[optB88-vdW] Mg3Ir2RhIn3 (P-62m), neutral indium antisite on the iridium site, relative to the pure elements, supercell of 27 atoms (remark: doubtful: it includes the strain energy of another functional's geometry): formation energy = 1.1 eV
[PET-MAD-S 1.6 (machine-learned potential)] Cs2K2CdP2 (R-3m), neutral K-on-Cs antisite, 49-atom cell, from the pure elements: formation energy = 0.0 eV
[rev-vdW-DF2] TaSn3S7Se (P3m1), neutral Se-on-S antisite (site 7 of 7), 36-atom cell, from the pure elements (remark: doubtful: it includes the strain energy of another functional's geometry): formation energy = 0.4 eV
[GGA-PBEsol] Ba2Mg3Ag (R-3m), neutral Ag vacancy, 24-atom cell, from the pure elements: formation energy = 0.9 eV
[HSE06] Mg3Cd3S2Se4 (Cm), neutral sulfur antisite on the selenium site (site 2 of 4), relative to the pure elements, supercell of 36 atoms (remark: doubtful: it includes the strain energy of another functional's geometry): formation energy = -0.1 eV
[SCAN+rVV10] ZrSnPtS6 (Cm), neutral Sn vacancy, 36-atom cell, from the pure elements (remark: doubtful: it includes the strain energy of another functional's geometry): formation energy = 3.9 eV
[HSE06] SnSi7C8 (C2), neutral carbon self-interstitial, relative to the pure elements, supercell of 48 atoms (remark: doubtful: it includes the strain energy of another functional's geometry): formation energy = 5.8 eV
[AM05] CoAl4 (I4/mmm), neutral Al-on-Co antisite, 25-atom cell, Co-rich (remark: doubtful: it includes the strain energy of another functional's geometry): formation energy = 1.8 eV
[LDA] ScHfPd4Ga2 (P-6m2), neutral vacant gallium site, relative to the pure elements, supercell of 32 atoms (remark: doubtful: it includes the strain energy of another functional's geometry): formation energy = 2.7 eV
[OFR2] ZrNbGe2Sb2 (P4mm), neutral Nb-on-Zr antisite, 24-atom cell, from the pure elements (remark: doubtful: it includes the strain energy of another functional's geometry): formation energy = 1.0 eV
[BEEF-vdW] PdAu5In2 (Pbam), neutral vacant gold site (site 3 of 3), relative to the pure elements, supercell of 32 atoms (remark: doubtful: it includes the strain energy of another functional's geometry): formation energy = -0.1 eV
[r²SCAN] B2NP (P-4m2), neutral boron antisite on the phosphorus site, relative to the pure elements, supercell of 64 atoms: formation energy = 1.1 eV
[PET-MAD-S 1.6 (machine-learned potential)] Y4Sb3S (Cmmm), neutral Y interstitial, 32-atom cell, from the pure elements: formation energy = 3.5 eV
[GGA-PBEsol] Mn (elemental manganese) (P63/mmc), neutral manganese self-interstitial, relative to the pure elements, supercell of 36 atoms (remark: doubtful: the cell, or its vacuum, may be too small for this result): formation energy = 4.2 eV
[r2SCAN-L] Sc4Ag2CuAl (R-3m), neutral silver antisite on the scandium site (8-fold site), relative to the pure elements, supercell of 32 atoms (remark: doubtful: it includes the strain energy of another functional's geometry): formation energy = 0.9 eV
[r²SCAN] Hf4FePt (P4/mcc), neutral oxygen interstitial, relative to the pure elements, supercell of 24 atoms (remark: doubtful): formation energy = -4.6 eV